Computed values

formula & symmetry & case & theory & remark & theoretical energy of the lowest unoccupied state relative to the highest occupied state [eV] \\
\hline
Hf5RuZn4 & P4/mmm & Y substituting for Hf (site 3 of 3), 10% Y & HSE06 hybrid DFT & - & 0.000 \\
ordered Mg1.5Zn0.5SnO3 & Pm, No. 6 & neutral tin monovacancy (VSn) (site 1 of 2), 24-atom cell & PBE0-1/3 & - & 2.626 \\
Ca2LaNbO6 & R3 & P substituting for O (next to 2 Ca, 1 La and 1 Nb), 1 in 18 & r2SCAN meta-GGA & - & 0.822 \\
Pb7S3Se4 & Cm & As substituting for Se (site 1 of 4), 1 in 12 & DFT (PBEsol) & - & 0.000 \\
ScAl5N6 & P3m1, No. 156 & neutral aluminum monovacancy (VAl) (site 3 of 5), 48-atom cell & DFT (PBEsol) & - & 0.084 \\
beryllium hydride & I-42d, No. 122 & neutral hydrogen monovacancy (VH), 48-atom cell & v2-sregTM & - & 1.119 \\
barium iron niobate & Fm-3m, No. 225 & sulfur replacing oxygen (SO), 1 in 24 & DFT (PBEsol) & not the ground state; doubtful: the moment doesn't fit the electron count, so bands are partly filled on this k-mesh & 0.000 \\
CoGaB2O6 & R-3 & Sn substituting for Ga, 1 in 4 & HSE06 hybrid DFT & - & 0.417 \\
RaCdSbF & P4/nmm & neutral Cd-on-Sb antisite, 32-atom cell & HSE06 hybrid DFT & - & 0.000 \\
ordered Cd0.5Hg0.5S0.25Te0.75 & P3m1, No. 156 & - & HSE06 hybrid DFT & - & 0.077 \\
ordered Ga0.5Al1.5NP & P3m1, No. 156 & boron replacing gallium (BGa), 1 in 4 & BEEF-vdW & - & 0.129 \\
PbSn2S2Se & P21, No. 4 & neutral antisite lead on the selenium sublattice (PbSe), 24-atom cell & HSE06 hybrid DFT & - & 0.000 \\